First-principles data

With r²SCAN, we obtain for tungsten at an interstitial site in wurtzite AlN (P6$_3$mc, no. 186) (remark: this charge state isn't settled) a Bader charge of the W atom (defect charge +3) of 1.23 e and a Bader charge of the W atom (defect charge +2) of 0.80 e.

Calculations on W on Zn's site in ZnTe (F-43m) with r²SCAN+rVV10 yield a Bader charge of the W atom (defect charge +2) of 0.94 e, a Bader charge of the W atom (defect charge -1) of 0.50 e and a Bader charge of the W atom (defect charge -2) of 0.35 e.

With r²SCAN, we obtain for tungsten at an interstitial site in YAG (Y$_3$Al$_5$O$_{12}$) (remark: this charge state isn't settled) a Bader charge of the W atom (defect charge +3) of 1.92 e and a Bader charge of the W atom (defect charge +2) of 1.37 e.

Calculations on a tungsten substitutional on aluminum in zincblende AlP with r²SCAN yield a Bader charge of the W atom (defect charge +2) of 1.25 e and a Bader charge of the W atom (defect charge +1) of 1.17 e.

Calculations on interstitial W in wurtzite CdSe (P63mc) with r²SCAN+rVV10 yield a Bader charge of the W atom (defect charge +3) of 1.25 e and a Bader charge of the W atom (defect charge +2) of 1.10 e.

Calculations on a tungsten substitutional on hafnium in baddeleyite-type HfO$_2$ with r²SCAN (remark: this charge state isn't settled) yield a Bader charge of the W atom (defect charge -2) of 1.67 e.

Calculations on interstitial W in zinc-blende CdS (F-43m) with r²SCAN yield a Bader charge of the W atom (defect charge +4) of 1.50 e, a Bader charge of the W atom (defect charge +2) of 1.14 e and a Bader charge of the W atom (defect charge +1) of 0.96 e.

With r²SCAN, we obtain for interstitial W in wurtzite InN (P63mc) (remark: the guest may have taken a host atom's site) a Bader charge of the W atom (defect charge +6) of 2.43 e.